First-principles data

GLLB-SC gives a nanosheet of ordered Ge0.5Sn0.5SSe (-2.4% uniaxial strain along a shortest lattice vector) a directionally averaged hole effective mass (harmonic mean) of 0.422 m0. GGA-PBEsol gives a sheet of CrMoO6 a directionally averaged hole effective mass (harmonic mean) of 1.171 m0. AM05 predicts that ordered In0.25Ga0.25Al0.5N (P-4m2) (remark: doubtful) has a directionally averaged hole effective mass (harmonic mean) of 0.474 m0. GGA-PBE gives GaAl2N3 (Cm) (+0.5% biaxial strain in the (001) plane) a directionally averaged hole effective mass (harmonic mean) of 0.622 m0, an E(ε) − E(0) of 0.588 meV per atom and an average of the two in-plane principal stresses (tension taken as positive) of 1.817 GPa. GGA-PBEsol gives Lu4Ti3O12 (R-3) (at 4 GPa) a directionally averaged hole effective mass (harmonic mean) of 0.894 m0. GGA-PBE predicts that RuFe3C4 (R3) (-2.25% biaxial strain in the (11-20) plane) (remark: doubtful: the gap is so narrow that the bands may be inverted) has a directionally averaged hole effective mass (harmonic mean) of 2.293 m0. GGA-PBEsol gives ordered Zr0.5Ti0.5O2 (Pc) (+1.5% uniaxial strain along [100], other dimensions held) (remark: doubtful) a directionally averaged hole effective mass (harmonic mean) of 2.645 m0. r2SCAN meta-GGA gives ordered TiSn0.5Si0.5O4 (Pmmm) (at 16 GPa) a directionally averaged hole effective mass (harmonic mean) of 1.758 m0. rev-vdW-DF2 predicts that HfSn2S3Se3 (Cm) (remark: doubtful: the gap is so narrow that the bands may be inverted) has a directionally averaged hole effective mass (harmonic mean) of 0.491 m0. GFN1-xTB (tight binding) gives WMo3S8 (P-6m2) (-0.75% uniaxial strain along [11-20]) (remark: doubtful: it relaxed to a cell whose proportions differ from the given one's by over 8%) a directionally averaged hole effective mass (harmonic mean) of 0.871 m0, an E(ε) − E(0) of 0.480 meV per atom and a uniaxial stress σ (positive in tension) of -1.173 GPa. PBE+D3 predicts that SnZn5S6 (P3m1) has a directionally averaged hole effective mass (harmonic mean) of 0.569 m0. DFT-LDA gives ScGa2AlO6 (Cm) (at 5 GPa) (remark: doubtful) a directionally averaged hole effective mass (harmonic mean) of 2.384 m0. GGA-PBE predicts that ordered Na0.5Li0.5Ta0.5Nb0.5O3 (R3) (+3.6% uniaxial strain along [0001]) (remark: doubtful) has a directionally averaged hole effective mass (harmonic mean) of 3.617 m0. PBE+D3(BJ) gives CuInI3Br (Cm) (remark: doubtful: the gap is so narrow that the bands may be inverted) a directionally averaged hole effective mass (harmonic mean) of 0.938 m0. TPSS gives LuH3O3 (P6_3) (remark: doubtful: the cell may not be fully relaxed) a directionally averaged hole effective mass (harmonic mean) of 1.018 m0. GGA-PBEsol predicts that defect chalcopyrite HgIn2Te4 has a directionally averaged hole effective mass (harmonic mean) of 0.121 m0.